r2SCAN-D4//ωB97X-D3(BJ) run on dissociation of gaseous Sb(CF3)2 into Sb(CF3) and CF3 (remark: not checked against measurements) finished: D_0 = 2.05 eV
binary-encounter-Bethe (BEB) theory on Hartree-Fock orbitals with an ωB97M-V threshold run on gaseous Ir(acac)(cod), name: (acetylacetonato)(1,5-cyclooctadiene)iridium (remark: not checked against measurements; Hartree-Fock's electronic state may differ from DFT's) finished: σ_ion (total, electron impact, 8 eV) = 0.235 Å², σ_ion (total, electron impact, 10 eV) = 0.953 Å², σ_ion (total, electron impact, 12 eV) = 2.69 Å², σ_ion (total, electron impact, 15 eV) = 6.29 Å², σ_ion (total, electron impact, 20 eV) = 14.2 Å², σ_ion (total, electron impact, 30 eV) = 26.5 Å²
r2SCAN+rVV10//rev-vdW-DF2 run on c-C5(ads) → CCCCC(ads) on Rh(211), ring-C5: a ring of bare carbon atoms (remark: not checked against measurements; the surface itself rearranges; the slab's lower magnetic state isn't used) finished: reaction energy E_rxn, non-interacting separate adsorbates = -1.69 eV
r²SCAN run on diffusion of the interstitial O along the coincidence interface of Al3Sc(111) with Ti-terminated TiN(111), 1:4 surface unit cells, twist angle 0°, in-plane strain in TiN of -3.4% and -3.4% (remark: this method missed its lab check; an idealized interface) finished: energy of the defect at the boundary minus that of the same defect in bulk Al3Sc = -0.52 eV
ωB97M-V/C-PCM//B3LYP-D4 run on aqueous-phase oxidation by peroxyacetic acid of the Si-Si bond in silicon modeled as a Si(OH)F2-SiH3 cluster, explicit solvation by 3 extra waters, 1 molar etchant, oxidation in more than one elementary step (remark: this method missed its lab check) finished: activation free energy at 25 °C (largest rise from the reactants or any earlier minimum) = 68.0 kJ mol⁻¹, log10 of the per-bond transition state theory rate in s⁻¹ at 25 °C in 1 M etchant = 0.9
r2SCAN+rVV10 run on Si0.5Ge0.5(100)-(2×1), one Cl on each dimer atom, with 4.9 Cl nm⁻² subsequently substituted by F, surface unit cell of 1.23 nm² (remark: a rebuilt layer, which a real surface needn't reach; one random arrangement of the alloy) finished: average Bader charge on added F atoms coordinated to 1 Si = -0.87 e, mean F-Si bond length for added fluorine bonded to 1 Si = 1.585 Å
ωB97M-V//PBE0-D3(BJ) run on gas-phase reaction Al(CH3CH(CH3)O)(CH3)2 → Al(CH3)2 + CH3CH(CH3)O (remark: not checked against measurements) finished: Δ_rH(298 K) = 497.2 kJ mol⁻¹
HSE run on tetragonal (P42/nmc) ZrO2 doped with Ge on 3.12% of the cation sites, plus uncompensated vacancies on 3.12% of the O sites, zero external stress, random alloy modelled by one Zr31GeO62 SQS (remark: the same calculation in r2SCAN+rVV10 missed its lab check) finished: ⟨ε^S⟩, static relative permittivity = 46.7, lowest principal low-frequency permittivity at constant strain, electronic plus ionic = 20.3, intermediate principal static dielectric constant at constant strain = 57.2, largest principal static dielectric constant at fixed strain = 62.5
GGA-PBEsol run on HfO2 (polar orthorhombic Pca2₁) doped with Sm on 6.25% of the cation sublattice and charge-balanced by vacancies on 1.56% of O sites, σ = 0, Hf30Sm2O63 SQS (one configuration), lowest path found for P reversal of 32 f.u., no constraint on the path (remark: not checked against measurements) finished: polarization switching barrier = 48.3 meV per formula unit
r²SCAN run on interstitial C at the asymmetric 53° grain boundary (12 -10 -2 3)/(-4 -6 10 13) in hcp Ru, MLIP stability rank 117/123 (rank 1 most stable), solute coverage 0.77 atoms/nm² finished: minimum C-Ru internuclear distance = 1.85 Å, net atomic charge of the C solute from Bader analysis = -0.76 e, volume of the Voronoi polyhedron around the C solute = 9.3 Å3
PBEsol ΔSCF on HSE06 geometries run on SiO2 on Si(001) (model 4), O atom (bonded to 2 Si at 1.63 to 1.64 Å with an angle of 127°; 7.4 Å into the amorphous SiO2 from the interface) in a stack (remark: atoms' shifts narrowly missed their lab check; one small model of the interface) finished: O 1s chemical shift from the average binding energy in the bulk-like region of the amorphous SiO2 = 0.05 eV, initial-state ΔBE(O 1s) vs. mean line in the a-SiO2 interior = 0.04 eV, O 1s binding-energy shift due to final-state effects (reference: average line inside the amorphous SiO2 film) = 0.01 eV
HSE06 ΔSCF on r2SCAN geometries run on amorphous multicomponent oxide with In, Ga and Zn cations in a mole ratio of 2:1:1, O atom (of a hydroxyl; neighbours In at 2.13 Å (which has 6 O), In at 2.18 Å (6 O), In at 2.51 Å (5 O); H at 1.004 Å; 1.0 Å from the defect) at interstitial H (charge -1; as a hydroxyl; nearest metals In at 2.8 Å, In at 2.8 Å, In at 2.9 Å, In at 3.0 Å and In at 3.1 Å) (remark: a learned potential made the glass; it may ionize in a larger cell; metals trap two of the electrons, and in HSE06 such forms are almost never as stable as charge +1; includes a lasting rearrangement of the glass; without the cell's charged background, about 0.2 eV higher per unit of positive charge) finished: XPS chemical shift ΔE_b of the O 1s level relative to its mean in the defect-free film = 0.72 eV